DFT results

RbAuP (P41212) by r2SCAN+rVV10 => ΔEf -0.46 eV per atom
GaInSe2 (#31) by r2SCAN+rVV10 => ΔEf -0.60 eV per atom